Simulation summary

La3Ni2RhSn3 (P-62m) / r²SCAN / number of 5d electrons per lanthanum atom in filled states: 2.3 / barycentre of the filled part of the La 5d band referenced to the Fermi energy: -2.20 eV / number of 4f electrons per lanthanum atom in filled states: 0.2 / barycentre of the filled part of the La 4f band referenced to the Fermi energy: -1.38 eV / number of 3d electrons per nickel atom in filled states: 8.9 / barycentre of the filled part of the Ni 3d band referenced to the Fermi energy: -1.61 eV
TlI-type AgCl (Cmcm) / r²SCAN / number of 4d electrons per silver atom in filled states: 9.9 / mean energy of the filled silver 4d states measured from the valence band edge: -2.52 eV / number of 3p electrons per chlorine atom in filled states: 5.6 / mean energy of the filled chlorine 3p states measured from the valence band edge: -3.22 eV
Y2Nb2GeSi (P4mm) / r²SCAN / number of 4p electrons per germanium atom in filled states: 3.1 / barycentre of the filled part of the Ge 4p band referenced to the Fermi energy: -2.51 eV / number of 3p electrons per silicon atom in filled states: 3.1 / barycentre of the filled part of the Si 3p band referenced to the Fermi energy: -2.51 eV
Cs3OsH7 (Fmm2) / r²SCAN / number of 5p electrons per cesium atom in filled states: 6.0 / mean energy of the filled cesium 5p states measured from the valence band edge: -9.30 eV / number of 5d electrons per osmium atom in filled states: 7.3 / mean energy of the filled osmium 5d states measured from the valence band edge: -1.76 eV / number of 1s electrons per hydrogen atom in filled states: 1.3 / mean energy of the filled hydrogen 1s states measured from the valence band edge: -3.20 eV
Eu2ScNbO7 (Imma) / r²SCAN / number of 4d electrons per niobium atom in filled states: 2.5 / mean energy of the filled niobium 4d states measured from the valence band edge: -4.42 eV / number of 2p electrons per oxygen atom in filled states: 4.9 / mean energy of the filled oxygen 2p states measured from the valence band edge: -2.63 eV
Ti4AlC2Sb (P-6m2) / r²SCAN / number of 3d electrons per titanium atom in filled states: 2.9 / barycentre of the filled part of the Ti 3d band referenced to the Fermi energy: -2.52 eV / number of 3p electrons per aluminum atom in filled states: 2.3 / barycentre of the filled part of the Al 3p band referenced to the Fermi energy: -2.45 eV / number of 2p electrons per carbon atom in filled states: 3.4 / barycentre of the filled part of the C 2p band referenced to the Fermi energy: -3.63 eV
Ni3Mn2Ti(PO4)6 (P1) / r²SCAN+U / number of 3d electrons per nickel atom in filled states: 8.1 / mean energy of the filled nickel 3d states measured from the valence band edge: -2.44 eV / number of 3d electrons per manganese atom in filled states: 4.9 / mean energy of the filled manganese 3d states measured from the valence band edge: -3.88 eV / number of 3d electrons per titanium atom in filled states: 1.9 / mean energy of the filled titanium 3d states measured from the valence band edge: -4.44 eV
Zr4CoCuAs2 (Pm) / r²SCAN / number of 4d electrons per zirconium atom in filled states: 3.2 / barycentre of the filled part of the Zr 4d band referenced to the Fermi energy: -2.06 eV / number of 3d electrons per cobalt atom in filled states: 7.8 / barycentre of the filled part of the Co 3d band referenced to the Fermi energy: -2.12 eV / number of 3d electrons per copper atom in filled states: 9.6 / barycentre of the filled part of the Cu 3d band referenced to the Fermi energy: -3.67 eV
Rb2CuV2O4(PO4)2 (P2_1/c) / r²SCAN+U / number of 3p electrons per phosphorus atom in filled states: 1.0 / mean energy of the filled phosphorus 3p states measured from the valence band edge: -5.44 eV / number of 2p electrons per oxygen atom in filled states: 4.9 / mean energy of the filled oxygen 2p states measured from the valence band edge: -2.63 eV
Y3Pd2Ga4 (C2/m) / r²SCAN / number of 4d electrons per yttrium atom in filled states: 2.0 / barycentre of the filled part of the Y 4d band referenced to the Fermi energy: -2.45 eV / number of 4d electrons per palladium atom in filled states: 9.3 / barycentre of the filled part of the Pd 4d band referenced to the Fermi energy: -3.34 eV / number of 4s electrons per gallium atom in filled states: 1.1 / barycentre of the filled part of the Ga 4s band referenced to the Fermi energy: -6.59 eV
BaAg2Se2 (Pnma) / r²SCAN+rVV10 / number of 4d electrons per silver atom in filled states: 9.8 / mean energy of the filled silver 4d states measured from the valence band edge: -4.03 eV / number of 5p electrons per barium atom in filled states: 6.0 / mean energy of the filled barium 5p states measured from the valence band edge: -13.31 eV / number of 4p electrons per selenium atom in filled states: 5.1 / mean energy of the filled selenium 4p states measured from the valence band edge: -2.71 eV
C18H28FeN14O2Se2 (P-1) / r²SCAN+rVV10 / number of 2p electrons per nitrogen atom in filled states: 3.0 / mean energy of the filled nitrogen 2p states measured from the valence band edge: -5.61 eV / number of 1s electrons per hydrogen atom in filled states: 0.6 / mean energy of the filled hydrogen 1s states measured from the valence band edge: -7.10 eV / number of 4p electrons per selenium atom in filled states: 4.3 / mean energy of the filled selenium 4p states measured from the valence band edge: -2.37 eV
BaYb2Si3O10 (P2_1/m) / r²SCAN / number of 3p electrons per silicon atom in filled states: 0.9 / mean energy of the filled silicon 3p states measured from the valence band edge: -4.41 eV / number of 2p electrons per oxygen atom in filled states: 5.1 / mean energy of the filled oxygen 2p states measured from the valence band edge: -2.70 eV
Zr2Co2Zn (P4/mbm) / r²SCAN / number of 4d electrons per zirconium atom in filled states: 3.3 / barycentre of the filled part of the Zr 4d band referenced to the Fermi energy: -2.22 eV / number of 3d electrons per cobalt atom in filled states: 7.9 / barycentre of the filled part of the Co 3d band referenced to the Fermi energy: -2.22 eV / number of 3d electrons per zinc atom in filled states: 9.9 / barycentre of the filled part of the Zn 3d band referenced to the Fermi energy: -7.05 eV
Yb2Zr4O11 (Cm) / r²SCAN / number of 2p electrons per oxygen atom in filled states: 4.9 / mean energy of the filled oxygen 2p states measured from the valence band edge: -2.49 eV
Ag3TaO4 (C2/c) / r²SCAN / number of 4d electrons per silver atom in filled states: 9.8 / mean energy of the filled silver 4d states measured from the valence band edge: -2.74 eV / number of 5d electrons per tantalum atom in filled states: 2.6 / mean energy of the filled tantalum 5d states measured from the valence band edge: -4.64 eV / number of 2p electrons per oxygen atom in filled states: 4.9 / mean energy of the filled oxygen 2p states measured from the valence band edge: -3.86 eV